First-principles data

Q: What does r²SCAN+rVV10 give for a freestanding (100)-oriented antipolar Pbca HfO2 thin film with a thickness of 7 cation layers (bare slab, Miller indices for a 10.0 × 5.2 × 5.0 Å cell) (remark: not checked against measurements)?
A: The vertical distance from cation layer 1 to cation layer 2, counted from the face where the vacuum level is higher is 2.247 Å, the vertical distance from cation layer 2 to cation layer 3, counted from the face where the vacuum level is higher is 2.692 Å, the vertical distance from cation layer 3 to cation layer 4, counted from the face where the vacuum level is higher is 2.297 Å, the vertical distance from cation layer 4 to cation layer 5, counted from the face where the vacuum level is higher is 2.688 Å, the vertical distance from cation layer 5 to cation layer 6, counted from the face where the vacuum level is higher is 2.276 Å and the vertical distance from cation layer 6 to cation layer 7, counted from the face where the vacuum level is higher is 2.824 Å.